DFT results

Q: What does RPBE on rescaled r2SCAN geometries give for interstitial F in Al [Fm-3m] (under 1 bar each of HF and H2, if no compound forms) (remark: not checked against measurements)?
A: The base-10 logarithm of the solid solubility of fluorine at 100 °C in atoms per matrix atom is -16.1, the base-10 logarithm of the solid solubility of fluorine at 400 °C in atoms per matrix atom is -10.6 and the base-10 logarithm of the solid solubility of fluorine at 800 °C in atoms per matrix atom is -8.0.

Task: estimate the r2SCAN+rVV10 on rescaled r2SCAN geometries result for the point defect F<sub>i</sub> in rhodium aluminide [Pm-3m] (HF and H<sub>2</sub> partial pressures of 1 bar each, compound formation neglected) (remark: not checked against measurements).
Answer: base-10 logarithm of the solid solubility of fluorine at 100 °C in atoms per matrix atom -53.2, base-10 logarithm of the solid solubility of fluorine at 400 °C in atoms per matrix atom -31.5 and base-10 logarithm of the solid solubility of fluorine at 800 °C in atoms per matrix atom -21.3

Q: What does RPBE on rescaled r2SCAN geometries give for the point defect F<sub>i</sub> in ruthenium [P6<sub>3</sub>/mmc] (F<sub>2</sub> partial pressure of 1 bar, provided no compound precipitates) (remark: not checked against measurements)?
A: The base-10 logarithm of the solid solubility of fluorine at 100 °C in atoms per matrix atom is -53.9, the base-10 logarithm of the solid solubility of fluorine at 400 °C in atoms per matrix atom is -31.9 and the base-10 logarithm of the solid solubility of fluorine at 800 °C in atoms per matrix atom is -21.6.

Task: estimate the r2SCAN result for the point defect F<sub>i</sub> in rhodium metal [Fm-3m] (F<sub>2</sub> partial pressure of 1 bar, provided no compound precipitates) (remark: not checked against measurements).
Answer: base-10 logarithm of the solid solubility of fluorine at 100 °C in atoms per matrix atom -36.7, base-10 logarithm of the solid solubility of fluorine at 400 °C in atoms per matrix atom -22.3 and base-10 logarithm of the solid solubility of fluorine at 800 °C in atoms per matrix atom -15.6

Task: estimate the r2SCAN+rVV10 on rescaled r2SCAN geometries result for F bound to a monovacancy in silver [Fm-3m] (equilibrium vacancies, 1 bar F<sub>2</sub>, compound formation excluded) (remark: not checked against measurements; it has a very soft mode at the vacancy, so its vibrations are rough; beyond the dilute limit, so only a formal value).
Answer: base-10 logarithm of the solid solubility of fluorine at 100 °C in atoms per matrix atom 21.8, base-10 logarithm of the solid solubility of fluorine at 400 °C in atoms per matrix atom 11.4 and base-10 logarithm of the solid solubility of fluorine at 800 °C in atoms per matrix atom 6.7

Task: estimate the RPBE result for F bound to a monovacancy in nickel [Fm-3m] (FM, equilibrium vacancies, p(HF) = p(H<sub>2</sub>) = 1 bar, compound formation neglected) (remark: not checked against measurements).
Answer: base-10 logarithm of the solid solubility of fluorine at 100 °C in atoms per matrix atom -46.4, base-10 logarithm of the solid solubility of fluorine at 400 °C in atoms per matrix atom -26.9 and base-10 logarithm of the solid solubility of fluorine at 800 °C in atoms per matrix atom -17.8

Task: estimate the r2SCAN+rVV10 on rescaled r2SCAN geometries result for F trapped at a vacancy in W [Im-3m] (vacancies in equilibrium, under 1 bar of F2, if no compound forms) (remark: not checked against measurements).
Answer: base-10 logarithm of the solid solubility of fluorine at 100 °C in atoms per matrix atom -33.5, base-10 logarithm of the solid solubility of fluorine at 400 °C in atoms per matrix atom -19.9 and base-10 logarithm of the solid solubility of fluorine at 800 °C in atoms per matrix atom -13.4

Task: estimate the RPBE on rescaled r2SCAN geometries result for interstitial F in Ru2Al3 [I4/mmm] (under 1 bar of F2, if no compound forms) (remark: not checked against measurements).
Answer: base-10 logarithm of the solid solubility of fluorine at 100 °C in atoms per matrix atom -5.4, base-10 logarithm of the solid solubility of fluorine at 400 °C in atoms per matrix atom -4.6 and base-10 logarithm of the solid solubility of fluorine at 800 °C in atoms per matrix atom -4.2

Task: estimate the r2SCAN+rVV10 on rescaled r2SCAN geometries result for the point defect F<sub>i</sub> in titanium [P6<sub>3</sub>/mmc] (HF and H<sub>2</sub> partial pressures of 1 bar each, compound formation neglected) (remark: not checked against measurements; beyond the dilute limit, so only a formal value).
Answer: base-10 logarithm of the solid solubility of fluorine at 100 °C in atoms per matrix atom 13.0, base-10 logarithm of the solid solubility of fluorine at 400 °C in atoms per matrix atom 5.1 and base-10 logarithm of the solid solubility of fluorine at 800 °C in atoms per matrix atom 1.6

Task: estimate the RPBE on rescaled r2SCAN geometries result for the point defect F<sub>i</sub> in titanium disilicide [Cmcm] (F<sub>2</sub> partial pressure of 1 bar, provided no compound precipitates) (remark: not checked against measurements).
Answer: base-10 logarithm of the solid solubility of fluorine at 100 °C in atoms per matrix atom -14.9, base-10 logarithm of the solid solubility of fluorine at 400 °C in atoms per matrix atom -10.2 and base-10 logarithm of the solid solubility of fluorine at 800 °C in atoms per matrix atom -7.9